- BaNiC2O6 (space group R-3m, rhombohedral): HISS (remark: not the ground state) magnetic moment per atom 0.20 Bohr magnetons per atom
- Y2AuZn3 (space group P4mm): LDA near-Fermi-level density of states (DOS, window half-width ≈ 0.2 eV) 0.730 states/eV per atom
- KBaSrO6At (space group F-43m, cubic): HSE06 E_form -1.59 eV/atom
- ZrPdSi (space group Pnma, orthorhombic), pressure: 4 GPa: HSE06 volume 15.9 Å³/atom
- RbZnAuTe2 (space group Cmme): HSE06 theoretical band gap 2.17 eV
- Cu2HgPbS2Te2 (space group Fmm2, orthorhombic): PBEsol near-Fermi-level density of states (DOS, window half-width ≈ 0.2 eV) 0.388 states/eV per atom
- CaMgCu4O6 (space group Pmm2, orthorhombic): MVS near-Fermi-level density of states (DOS, window half-width ≈ 0.4 eV) 0.319 states/eV per atom
- C4H12F4O2Se2Sn2 (space group P-1), at 2 GPa: r2SCAN+D3(BJ)-ATM volume 10.6 Å³/atom
- Ba3SnO4 (space group Pmm2, orthorhombic): PBEsol compression modulus 69 GPa
- RbGaBiH (space group P3m1): LDA E_form -0.31 eV/atom
- TiWCSi (space group R3m, rhombohedral), at the lattice parameters of ZrWCSi: PBEsol near-Fermi-level density of states (DOS, window half-width ≈ 0.2 eV) 0.627 states/eV per atom, ⟨v_F⟩ 3.404 10⁵ m/s
- Ti2ZnN MAX phase: RPA@r2SCAN E_form -1.03 eV/atom
- PbLaAgS2Se (space group Cmcm, orthorhombic): r2SCAN volume 26.1 Å³/atom
- Co5CuTi6 (space group Cmmm, orthorhombic), -2% isotropic strain within the (100) plane: EAM (force field) volume 13.9 Å³/atom
- Ca2MgO3 (space group Immm, orthorhombic): M08-SO theoretical band gap 8.28 eV
- Sc6In2BN (space group P4/mmm): PBEsol compression modulus 97 GPa
- Pt7Ni4 (space group P-1), -1% biaxial strain in the (010) plane: r2SCAN near-Fermi-level density of states (DOS, window half-width ≈ 0.4 eV) 1.042 states/eV per atom, spin polarization near E_F -47.69 %, maximum atom-resolved spin moment 0.968 μ_B
- CsZnInCl6 (space group P312, trigonal): PBEsol volume 30.9 Å³/atom
- ScInS2 (space group P6_3/mmc, hexagonal): HSE06 cell parameter a 3.738 Å, lattice parameter c 14.94 Å, volumetric mass density 4.113 g/cc, average nearest-neighbor distance 2.731 Å, smallest first-neighbour distance of indium 3.157 Å, largest In–ligand distance in the first coordination shell 3.157 Å
- Mo6MnFeAl4C4 (space group Cm, monoclinic), uniaxial [010] strain of +0.8%: PBEsol near-Fermi-level density of states (DOS, window half-width ≈ 0.4 eV) 0.547 states/eV per atom, spin polarization near E_F -18.75 %, maximum atom-resolved spin moment 1.561 μ_B, strain energy per atom 0.668 meV per atom, stress along the uniaxial loading direction (positive for tension) 2.212 GPa
- BaZnCdGa2 (space group Imm2): r2SCAN+SOC volume 23.5 Å³/atom
- sodium lanthanum titanate (NaLaTi2O6) (space group P4/mmm, tetragonal), uniaxial [110] strain of -1.6%: r2SCAN cell parameter a 3.843 Å, lattice parameter c 7.865 Å, volumetric mass density 5.056 g/cc, average nearest-neighbor distance 2.078 Å, smallest first-neighbour distance of lanthanum 2.661 Å, largest La–ligand distance in the first coordination shell 2.744 Å
- Ni5GaP (space group P4/mmm, tetragonal): PBEsol E_form -0.50 eV/atom
- Zn3SeTe2 (space group C222): PBEsol E_form -0.34 eV/atom